DFT results

We ran r2SCAN+rVV10 on AlNi6V (Fm-3m) and found that its E_f is -0.32 eV per atom.